Computed values

monoclinic HfO$_2$ (P2$_1$/c, No. 14), Si$_\text{Hf}$–Ti$_\text{Hf}$ complex, in its lowest form at each charge
functional: DD-r2SCAN
remark: the supercell may bias an open shell's anisotropy; not checked against measurements
algebraically smallest eigenvalue of P$_{ij}$, the elastic dipole tensor, in the -1 charge state with E$_F$ at the valence-band edge (positive if the crystal expands): -9.9 eV
elastic dipole tensor, middle principal component, q = -1, E$_F$ at VBM, positive if the defect expands the lattice: -1.3 eV
maximum eigenvalue of the elastic dipole tensor P$_{ij}$ for q = -1 and E$_F$ = E$_{VBM}$ (positive = expansive): 6.4 eV

HfO$_4$Zr (Pc, No. 7), C$_\text{O}$–La$_\text{Zr}$ complex, an ordered alloy, in its lowest form at each charge
functional: DD-r2SCAN
remark: the supercell may bias an open shell's anisotropy; not checked against measurements
lowest principal value of the force dipole tensor at defect charge q = 0 (positive when it dilates the crystal): 15.8 eV
P$_2$ (q = 0), elastic dipole tensor eigenvalue with P$_1$ ≤ P$_2$ ≤ P$_3$ (positive for expansion): 22.6 eV
largest principal value of the elastic dipole tensor in charge state 0 (positive for lattice expansion): 27.0 eV

Ge-I, N$_\text{Ge}$–V$_\text{Ge}$ complex, in its lowest form at each charge
functional: HSE06
algebraically smallest eigenvalue of P$_{ij}$, the elastic dipole tensor, in the -2 charge state with E$_F$ at the valence-band edge (positive if the crystal expands): -25.3 eV
elastic dipole tensor, middle principal component, q = -2, E$_F$ at VBM, positive if the defect expands the lattice: -16.7 eV
maximum eigenvalue of the elastic dipole tensor P$_{ij}$ for q = -2 and E$_F$ = E$_{VBM}$ (positive = expansive): -4.3 eV

diamond cubic Si (Fd-3m), Sb on Si's site next to interstitial N, in its lowest form at each charge
functional: HSE06
algebraically smallest eigenvalue of P$_{ij}$, the elastic dipole tensor, in the +2 charge state with E$_F$ at the valence-band edge (positive if the crystal expands): 0.0 eV
elastic dipole tensor, middle principal component, q = +2, E$_F$ at VBM, positive if the defect expands the lattice: 13.3 eV
maximum eigenvalue of the elastic dipole tensor P$_{ij}$ for q = +2 and E$_F$ = E$_{VBM}$ (positive = expansive): 20.9 eV

sapphire (Al$_2$O$_3$), Ga$_\text{Al}$–O$_\text{i}$ complex, in its lowest form at each charge
functional: r2SCAN
remark: not checked against measurements
algebraically smallest eigenvalue of P$_{ij}$, the elastic dipole tensor, in the -2 charge state with E$_F$ at the valence-band edge (positive if the crystal expands): 5.9 eV
elastic dipole tensor, middle principal component, q = -2, E$_F$ at VBM, positive if the defect expands the lattice: 30.3 eV
maximum eigenvalue of the elastic dipole tensor P$_{ij}$ for q = -2 and E$_F$ = E$_{VBM}$ (positive = expansive): 32.4 eV

cubic Y2O3 (Ia-3), Ca on Y's site next to a vacancy of O, in its lowest form at each charge
functional: r2SCAN
remark: the supercell may bias an open shell's anisotropy; not checked against measurements
lowest principal value of the force dipole tensor at defect charge q = 0 (positive when it dilates the crystal): 1.7 eV
P$_2$ (q = 0), elastic dipole tensor eigenvalue with P$_1$ ≤ P$_2$ ≤ P$_3$ (positive for expansion): 2.1 eV
largest principal value of the elastic dipole tensor in charge state 0 (positive for lattice expansion): 2.6 eV

wurtzite GaN (P63mc), Sc on Ga's site next to a vacancy of Ga, in its lowest form at each charge
functional: r2SCAN
remark: the spin is unsure; not checked against measurements
lowest principal value of the force dipole tensor at defect charge q = 0 (positive when it dilates the crystal): 5.7 eV
P$_2$ (q = 0), elastic dipole tensor eigenvalue with P$_1$ ≤ P$_2$ ≤ P$_3$ (positive for expansion): 11.6 eV
largest principal value of the elastic dipole tensor in charge state 0 (positive for lattice expansion): 11.8 eV

monoclinic Ga$_2$O$_3$, Ir$_\text{Ga}$, in its lowest form at each charge
functional: r2SCAN
remark: the supercell may bias an open shell's anisotropy; not checked against measurements
algebraically smallest eigenvalue of P$_{ij}$, the elastic dipole tensor, in the +2 charge state with E$_F$ at the valence-band edge (positive if the crystal expands): 1.3 eV
elastic dipole tensor, middle principal component, q = +2, E$_F$ at VBM, positive if the defect expands the lattice: 4.7 eV
maximum eigenvalue of the elastic dipole tensor P$_{ij}$ for q = +2 and E$_F$ = E$_{VBM}$ (positive = expansive): 6.1 eV

BN (F-43m), C on B's site next to O on N's site, in its lowest form at each charge
functional: DD-r2SCAN
remark: not checked against measurements
algebraically smallest eigenvalue of P$_{ij}$, the elastic dipole tensor, in the +1 charge state with E$_F$ at the valence-band edge (positive if the crystal expands): -5.2 eV
elastic dipole tensor, middle principal component, q = +1, E$_F$ at VBM, positive if the defect expands the lattice: -5.2 eV
maximum eigenvalue of the elastic dipole tensor P$_{ij}$ for q = +1 and E$_F$ = E$_{VBM}$ (positive = expansive): 19.1 eV

4H-CSi, Ga$_\text{Si}$–P$_\text{C}$ complex, in its lowest form at each charge
functional: DD-r2SCAN
remark: not checked against measurements
lowest principal value of the force dipole tensor at defect charge q = 0 (positive when it dilates the crystal): 20.9 eV
P$_2$ (q = 0), elastic dipole tensor eigenvalue with P$_1$ ≤ P$_2$ ≤ P$_3$ (positive for expansion): 23.5 eV
largest principal value of the elastic dipole tensor in charge state 0 (positive for lattice expansion): 23.5 eV

zinc-blende InP, Be$_\text{In}$–P$_\text{In}$ complex, in its lowest form at each charge
functional: DD-r2SCAN
lowest principal value of the force dipole tensor at defect charge q = 0 (positive when it dilates the crystal): -19.1 eV
P$_2$ (q = 0), elastic dipole tensor eigenvalue with P$_1$ ≤ P$_2$ ≤ P$_3$ (positive for expansion): -18.5 eV
largest principal value of the elastic dipole tensor in charge state 0 (positive for lattice expansion): -9.4 eV

monoclinic ZrO2 (P21/c), interstitial Hf, in the lowest form on its migration path
functional: PBEsol
remark: a rival form or path lies close; not checked against measurements
algebraically smallest eigenvalue of P$_{ij}$, the elastic dipole tensor, in the +2 charge state with E$_F$ at the valence-band edge (positive if the crystal expands): 6.6 eV
elastic dipole tensor, middle principal component, q = +2, E$_F$ at VBM, positive if the defect expands the lattice: 20.2 eV
maximum eigenvalue of the elastic dipole tensor P$_{ij}$ for q = +2 and E$_F$ = E$_{VBM}$ (positive = expansive): 22.7 eV

c-In$_2$O$_3$, Al$_\text{In}$–Mo$_\text{In}$ complex, in its lowest form at each charge
functional: r2SCAN
remark: not checked against measurements
algebraically smallest eigenvalue of P$_{ij}$, the elastic dipole tensor, in the +3 charge state with E$_F$ at the valence-band edge (positive if the crystal expands): -12.7 eV
elastic dipole tensor, middle principal component, q = +3, E$_F$ at VBM, positive if the defect expands the lattice: -9.5 eV
maximum eigenvalue of the elastic dipole tensor P$_{ij}$ for q = +3 and E$_F$ = E$_{VBM}$ (positive = expansive): -8.0 eV

cubic CaF$_2$, Na$_\text{Ca}$–Na$_\text{Ca}$ complex, in its lowest form at each charge
functional: HSE06
remark: the spin is unsure; the supercell may bias an open shell's anisotropy; not checked against measurements
lowest principal value of the force dipole tensor at defect charge q = 0 (positive when it dilates the crystal): -1.0 eV
P$_2$ (q = 0), elastic dipole tensor eigenvalue with P$_1$ ≤ P$_2$ ≤ P$_3$ (positive for expansion): 4.3 eV
largest principal value of the elastic dipole tensor in charge state 0 (positive for lattice expansion): 6.1 eV

alpha-quartz SiO2 (P3221), Ga on Si's site next to S on O's site, in its lowest form at each charge
functional: r2SCAN
remark: the supercell may bias an open shell's anisotropy; not checked against measurements
lowest principal value of the force dipole tensor at defect charge q = 0 (positive when it dilates the crystal): 1.5 eV
P$_2$ (q = 0), elastic dipole tensor eigenvalue with P$_1$ ≤ P$_2$ ≤ P$_3$ (positive for expansion): 4.5 eV
largest principal value of the elastic dipole tensor in charge state 0 (positive for lattice expansion): 9.4 eV

rutile SnO2 (P42/mnm), interstitial vanadium (V, which isn't a vacancy), in the lowest form on its migration path
functional: PBEsol
remark: the supercell may bias an open shell's anisotropy; not checked against measurements
algebraically smallest eigenvalue of P$_{ij}$, the elastic dipole tensor, in the +4 charge state with E$_F$ at the valence-band edge (positive if the crystal expands): 8.5 eV
elastic dipole tensor, middle principal component, q = +4, E$_F$ at VBM, positive if the defect expands the lattice: 10.8 eV
maximum eigenvalue of the elastic dipole tensor P$_{ij}$ for q = +4 and E$_F$ = E$_{VBM}$ (positive = expansive): 18.5 eV

rhombohedral LaAlO3 (R-3c), Ca on La's site next to a vacancy of O, in its lowest form at each charge
functional: HSE06
remark: rough, as the host's stress is far from linear; the supercell may bias an open shell's anisotropy; not checked against measurements
lowest principal value of the force dipole tensor at defect charge q = 0 (positive when it dilates the crystal): -5.2 eV
P$_2$ (q = 0), elastic dipole tensor eigenvalue with P$_1$ ≤ P$_2$ ≤ P$_3$ (positive for expansion): -3.1 eV
largest principal value of the elastic dipole tensor in charge state 0 (positive for lattice expansion): -2.5 eV

Cu$_2$O (Pn$\bar{3}$m, No. 224), Na$_\text{Cu}$, in its lowest form at each charge
functional: HSE06
remark: not checked against measurements
lowest principal value of the force dipole tensor at defect charge q = 0 (positive when it dilates the crystal): 4.6 eV
P$_2$ (q = 0), elastic dipole tensor eigenvalue with P$_1$ ≤ P$_2$ ≤ P$_3$ (positive for expansion): 4.6 eV
largest principal value of the elastic dipole tensor in charge state 0 (positive for lattice expansion): 7.0 eV

zinc-blende AlAs (F$\bar{4}$3m, No. 216), Si$_\text{Al}$–Te$_\text{As}$ complex, in its lowest form at each charge
functional: r2SCAN
remark: the pair may not be bound; not checked against measurements
algebraically smallest eigenvalue of P$_{ij}$, the elastic dipole tensor, in the +2 charge state with E$_F$ at the valence-band edge (positive if the crystal expands): 4.0 eV
elastic dipole tensor, middle principal component, q = +2, E$_F$ at VBM, positive if the defect expands the lattice: 4.0 eV
maximum eigenvalue of the elastic dipole tensor P$_{ij}$ for q = +2 and E$_F$ = E$_{VBM}$ (positive = expansive): 4.9 eV

zinc-blende GaAs (F-43m), interstitial Pt, in the lowest form on its migration path
functional: PBEsol
remark: the same calculation in r2SCAN missed its lab check
lowest principal value of the force dipole tensor at defect charge q = 0 (positive when it dilates the crystal): 7.2 eV
P$_2$ (q = 0), elastic dipole tensor eigenvalue with P$_1$ ≤ P$_2$ ≤ P$_3$ (positive for expansion): 7.2 eV
largest principal value of the elastic dipole tensor in charge state 0 (positive for lattice expansion): 7.5 eV

wurtzite AlN (P63mc), Y on Al's site next to interstitial N, in its lowest form at each charge
functional: DD-r2SCAN
remark: not checked against measurements
algebraically smallest eigenvalue of P$_{ij}$, the elastic dipole tensor, in the +1 charge state with E$_F$ at the valence-band edge (positive if the crystal expands): 26.3 eV
elastic dipole tensor, middle principal component, q = +1, E$_F$ at VBM, positive if the defect expands the lattice: 29.1 eV
maximum eigenvalue of the elastic dipole tensor P$_{ij}$ for q = +1 and E$_F$ = E$_{VBM}$ (positive = expansive): 39.6 eV

rutile GeO$_2$ (P4$_2$/mnm, No. 136), Sc$_\text{Ge}$, in its lowest form at each charge
functional: r2SCAN
remark: not checked against measurements
algebraically smallest eigenvalue of P$_{ij}$, the elastic dipole tensor, in the -1 charge state with E$_F$ at the valence-band edge (positive if the crystal expands): 8.1 eV
elastic dipole tensor, middle principal component, q = -1, E$_F$ at VBM, positive if the defect expands the lattice: 17.5 eV
maximum eigenvalue of the elastic dipole tensor P$_{ij}$ for q = -1 and E$_F$ = E$_{VBM}$ (positive = expansive): 18.0 eV

ZrSiO4 (I41/amd), Al on Si's site next to P on Si's site, in its lowest form at each charge
functional: HSE06
remark: the pair may not be bound; not checked against measurements
algebraically smallest eigenvalue of P$_{ij}$, the elastic dipole tensor, in the -2 charge state with E$_F$ at the valence-band edge (positive if the crystal expands): 11.5 eV
elastic dipole tensor, middle principal component, q = -2, E$_F$ at VBM, positive if the defect expands the lattice: 13.7 eV
maximum eigenvalue of the elastic dipole tensor P$_{ij}$ for q = -2 and E$_F$ = E$_{VBM}$ (positive = expansive): 28.2 eV

wurtzite ZnO (P63mc), Ir on Zn's site, in its lowest form at each charge
functional: DD-r2SCAN
remark: not checked against measurements
algebraically smallest eigenvalue of P$_{ij}$, the elastic dipole tensor, in the +2 charge state with E$_F$ at the valence-band edge (positive if the crystal expands): 6.5 eV
elastic dipole tensor, middle principal component, q = +2, E$_F$ at VBM, positive if the defect expands the lattice: 10.3 eV
maximum eigenvalue of the elastic dipole tensor P$_{ij}$ for q = +2 and E$_F$ = E$_{VBM}$ (positive = expansive): 16.0 eV

cubic Sc2O3 (Ia-3), Sn on Sc's site next to a vacancy of Sc, in the lowest form on its migration path
functional: PBEsol
remark: a rival form or path lies close; not checked against measurements
algebraically smallest eigenvalue of P$_{ij}$, the elastic dipole tensor, in the -2 charge state with E$_F$ at the valence-band edge (positive if the crystal expands): 6.7 eV
elastic dipole tensor, middle principal component, q = -2, E$_F$ at VBM, positive if the defect expands the lattice: 7.0 eV
maximum eigenvalue of the elastic dipole tensor P$_{ij}$ for q = -2 and E$_F$ = E$_{VBM}$ (positive = expansive): 14.6 eV